Calculations on B_C + H near the 4H-SiC/SiO2 interface (polar faces) (4H-SiC(0001) Si-face/SiO2, interface no. 1, 1.3 Å on the semiconductor side) with HISS (remark: one site in one model; its depth differs with its charge; the same calculation in HSE06 missed its lab check) yield a (+1/0) charge transition level above the VBM of 4H-SiC of 0.31 eV.